Simulation summary

compound & space group & method & formation energy per atom [eV per atom] \\
\hline
ZrPdAgSn & F$\bar{4}$3m & AM05 & -0.45 \\